| crystal | case | theory | remark | result |
|---|---|---|---|---|
| LiF (100) surface | ligand transfer F* + Sn(CH3)4 → CH3* + SnF(CH3)3, which hands CH3 to a top Li atom (originally bonded to 5 F), surface area of 1.18 nm² per cell | RPBE//r²SCAN+rVV10 | r2SCAN+rVV10 missed its lab check on barriers; a lower path may exist | E(TS) − E(adsorbed state) 2.69 eV; transition-state energy relative to the separated reactants 2.98 eV; E_a,rev (from the adsorbed products) 0.40 eV; overall barrier including desorption (largest rise from any state to a later one) 2.98 eV |
| α-cristobalite SiO2(101) with 4.9 single silanols per nm² | reaction O-Co(EtCp)* + H2O → O-Co(OH)* + EtCpH (co-reactant's ligand exchange; following O-H* + Co(EtCp)2 → O-Co(EtCp)* + EtCpH; the grafted Co is bonded to one O and one OH of the surface), 1.63 nm² cell | HSE06-D3(BJ)//r²SCAN+rVV10 | r2SCAN+rVV10 missed its lab check on barriers; a spin crossing wasn't calculated; its electronic state is in doubt | barrier height referenced to the adsorbed state 0.68 eV; overall energy barrier including desorption (largest rise from any state to a later one) 1.14 eV |
| monoclinic ZrO2(-111) surface, hydroxylated to 2.3 terminal OH nm⁻² and 2.3 bridging OH nm⁻², with 2.3 H2O nm⁻² | reaction O-H* + Sn(NMe2)4 → O-Sn(NMe2)3* + HNMe2 (first ligand exchange), A = 1.33 nm² per surface cell | RPBE//r²SCAN+rVV10 | r2SCAN+rVV10 missed its lab check on barriers; a barrierless path may exist; a lower path may exist | barrier height referenced to the adsorbed state 0.12 eV; transition-state energy relative to the separated reactants 0.98 eV; activation energy of the reverse reaction starting from the adsorbed products 0.17 eV |
| Ge(111), with one H on each top Ge atom | etch step (*Ge)3GeBr + HCl(g) → (*Ge)2GeBrCl + *GeH (HCl breaking the Ge-Ge back bond), 1.25 nm² cell | r²SCAN+rVV10 | this method missed its lab check on barriers | E(TS) − E(adsorbed state) 2.06 eV; transition-state energy relative to the separated reactants 1.84 eV; reverse barrier 1.28 eV |
| amorphous Ta2O5 surface bearing 4.7 OH groups per nm² | reaction O-Ta(NtBu)(NEt2)2* + H2O → O-Ta(NtBu)(NEt2)(OH)* + HNEt2 (co-reactant's ligand exchange; following O-H* + Ta(NtBu)(NEt2)3 → O-Ta(NtBu)(NEt2)2* + HNEt2; the grafted Ta is bonded to one O of the surface), A = 1.27 nm² per surface cell | RPBE//r²SCAN+rVV10 | r2SCAN+rVV10 missed its lab check on barriers; one patch of a glass that a learned potential made; the starting surface has a lower form | barrier height referenced to the adsorbed state 0.28 eV; transition-state energy relative to the separated reactants -0.11 eV; activation energy of the reverse reaction starting from the adsorbed products 0.65 eV; overall energy barrier including desorption (largest rise from any state to a later one) 0.28 eV |
| otherwise H-covered GaN(0001), strained by +3.0% in its plane | reaction NH3(g) + CH3* → NH2* + CH4(g) (exchange with a surface group; the molecule's H atom bonds to the surface group's C atom, and the rest of the molecule stays on the surface) at a surface Ga atom, H on three top atoms in four, a neighbouring Ga bears H, 1.11 nm² cell | ωB97M-V//r²SCAN+rVV10 | not checked against measurements | barrier height referenced to the adsorbed state 1.68 eV; transition-state energy relative to the separated reactants -0.25 eV; activation energy of the reverse reaction starting from the adsorbed products 0.42 eV |
| (2×1) Si(100) with one bromine atom chemisorbed on each atom of the surface dimers | etch step (*Si)2(*SiBr)SiBr + Cl2(g) → (*Si)2SiBrCl + *SiBrCl (Cl2 breaking the Si-Si dimer bond), simulation cell of 1.18 nm² | RPBE//r²SCAN+rVV10 | r2SCAN+rVV10 missed its lab check on barriers; a lower path may exist | E_act (adsorbed reactants → TS) 1.53 eV; transition-state energy relative to the separated reactants 1.64 eV; reverse barrier 0.98 eV; ΔE‡_overall (maximum of E_j − E_i with state j after state i) 1.64 eV |
| hydroxylated (0001) surface of hexagonal La2O3 with 10.0 OH groups per nm² | reaction O-H* + O-Ta(NtBu)(NEt2)2* → (O)2Ta(NtBu)(NEt2)* + HNEt2 (later ligand exchange; following O-H* + Ta(NtBu)(NEt2)3 → O-Ta(NtBu)(NEt2)2* + HNEt2; the grafted Ta is bonded to one O and one OH of the surface), A = 1.20 nm² per surface cell | HSE06-D3(BJ)//r²SCAN+rVV10 | r2SCAN+rVV10 missed its lab check on barriers; may be largely strain; other bonds change too | activation energy 0.46 eV; activation energy of the reverse reaction starting from the adsorbed products 0.24 eV |
| H-terminated GaP(001)-(2×2) | reaction Mg(C5H5)2(g) + H* → MgC5H5* + C5H6(g) (exchange with a surface group; the molecule's C atom bonds to the surface group's H atom, and the rest of the molecule stays on the surface) at a surface P atom, a single H on every dimer, surface cell of 1.18 nm² | r²SCAN+rVV10 | not checked against measurements | barrier height referenced to the adsorbed state 0.73 eV; transition-state energy relative to the separated reactants 0.00 eV; activation energy of the reverse reaction starting from the adsorbed products 0.12 eV; overall energy barrier including desorption (largest rise from any state to a later one) 0.89 eV |
| bare GaSb(110) | reaction SbH3(g) → SbH2* + H* (dissociative adsorption; SbH2 goes to the Ga atom and H to the Sb atom) at two bonded surface atoms (bare Ga and bare Sb), A = 1.58 nm² per surface cell | rev-vdW-DF2//r²SCAN+rVV10 | r2SCAN+rVV10 missed its lab check on barriers | barrier height referenced to the adsorbed state 0.72 eV; transition-state energy relative to the separated reactants 0.24 eV; reverse barrier 0.55 eV |
| β-Si3N4(0001) with mixed NH2 (6.0 per nm²) and NH (6.0 per nm²) termination | reaction N-H* + VCl4 → N-VCl3* + HCl (first ligand exchange), A = 1.50 nm² per surface cell | RPBE//r²SCAN+rVV10 | r2SCAN+rVV10 missed its lab check on barriers; a lower path may exist | barrier height referenced to the adsorbed state 1.06 eV; transition-state energy relative to the separated reactants 1.31 eV; overall energy barrier including desorption (largest rise from any state to a later one) 1.31 eV |
| WO3 in the amorphous state | reaction W-O + NH3 → W-NH2 + H-O of one molecule with one W-O bond, at a typical 1.69 Å W–O bond, attacked W bonded to 6 O, leaving O bonded to 1 W | PBE0-D3(BJ) on r²SCAN+rVV10 geometries | barely checked against measurements; a learned potential made the glass; other bonds change too; its cells are open ones, with large voids; probably about 0.2 eV too low, to judge by coupled cluster on molecules; the search is unsure in glasses with a metal; includes the molecule's move from another atom, where it may react more easily; the attacked bond doesn't fully break | activation energy relative to the molecule's lowest-energy state next to the bond 2.27 eV |
| clean GaAs(110) | reaction Te(C2H5)2(g) → TeC2H5* + C2H5* (dissociative adsorption; TeC2H5 goes to the Ga atom and C2H5 to the As atom) at two bonded surface atoms (bare Ga and bare As), 1.35 nm² cell | HSE06-D3(BJ)//r²SCAN+rVV10 | r2SCAN+rVV10 missed its lab check on barriers | barrier height referenced to the adsorbed state 1.98 eV; transition-state energy relative to the separated reactants 0.33 eV; reverse barrier 2.25 eV |
| GeSe in the amorphous state | reaction Ge-Ge + H2 → Ge-H + H-Ge of one molecule with one Ge-Ge bond, mean value for 3 representative bonds | PBE0-D3(BJ) on r²SCAN+rVV10 geometries | barely checked against measurements; a learned potential made the glass; probably about 0.2 eV too low, to judge by coupled cluster on molecules; many such bonds gave no path; a higher saddle may lie on the way | activation energy relative to the molecule's lowest-energy state next to the bond 1.29 eV |
| clean AlN(10-10) | reaction GaCl3(g) → GaCl2* + Cl* (dissociative adsorption; GaCl2 goes to the N atom and Cl to the Al atom) at two top atoms that face each other across a trough (bare Al and bare N), 1.23 nm² cell | ωB97M-V//r²SCAN+rVV10 | r2SCAN+rVV10 missed its lab check on barriers; other bonds change too | barrier height referenced to the adsorbed state 0.18 eV; transition-state energy relative to the separated reactants -3.82 eV; reverse barrier 0.05 eV |
| ZnSnO3 in the amorphous state | reaction Sn-O + NH3 → Sn-NH2 + H-O of one molecule with one Sn-O bond, at the bond with the lowest-energy activated complex found | r²SCAN+rVV10 | barely checked against measurements; a learned potential made the glass; probably about 0.2 eV too low, to judge by coupled cluster on molecules; the search is unsure in glasses with a metal; the attacked bond doesn't fully break; a higher saddle may lie on the way | activation energy relative to the molecule's lowest-energy state next to the bond 0.54 eV |